First-principles data

wurtzite GaN (space group P63mc), Co on Ga's site, charge -1, spin 3/2, about C3v symmetry, nucleus: Ga with 4 N at 1.95 to 1.97 Å, 5.17 Å from the atom with the most spin / DD-PBE0 on HSE06 geometries / C_Q(⁶⁹Ga) 5.86 MHz / integrated spin magnetization in the atom's Voronoi volume 0.001 electrons
IGZO (space group P2/m, no. 10), substitutional Mn impurity at the Ga site, Ga and Zn ordered in rows, charge +1, spin 3/2, about Cs symmetry, nucleus: Ga with 4 O at 1.88 to 1.90 Å, 3.15 Å from the atom with the most spin / r²SCAN on HSE06 geometries / C_Q(⁶⁹Ga) -8.60 MHz / integrated spin magnetization in the atom's Voronoi volume 0.005 electrons